crystal  symmetry  theory  remark  result
Si2OSe3  #12  BEEF-vdW  -  hole effective mass mh* harmonically averaged over directions 1.940 m0
Sr4CaS5  #139  DFT (r2SCAN)  -  hole effective mass mh* harmonically averaged over directions 0.567 m0
Ba2Sr2Se3Te  Pmmm  v2-sregTM  -  hole effective mass mh* harmonically averaged over directions 0.479 m0
Rb2SrSn2S4  #12  DFT (r2SCAN)  doubtful  hole effective mass mh* harmonically averaged over directions 0.572 m0
Li2TlAsS4  #121  DFT (r2SCAN)  doubtful  hole effective mass mh* harmonically averaged over directions 0.745 m0
As4TeS5  #8  vdW-DF-C09  -  hole effective mass mh* harmonically averaged over directions 0.468 m0
Ca5Se4Te  #87  PBEsol+D3  -  hole effective mass mh* harmonically averaged over directions 0.371 m0
Hg2Zn3S4Se  Cm  r2SCAN+D4  -  hole effective mass mh* harmonically averaged over directions 0.284 m0
Ba5SrS3I6  #8  rVV10  -  hole effective mass mh* harmonically averaged over directions 0.669 m0; excess enthalpy over a mechanical mixture of R-3m Sr2SI2 and R-3m Ba2SI2 3.238 meV/atom
CsNaPtAs2  #63  DFT (r2SCAN)  -  hole effective mass mh* harmonically averaged over directions 0.555 m0
Ga2SeS  Imm2  vdW-DF2  -  hole effective mass mh* harmonically averaged over directions 0.339 m0
Ag2SnSe3  #36  hybrid DFT (HSE06)  doubtful  hole effective mass mh* harmonically averaged over directions 0.247 m0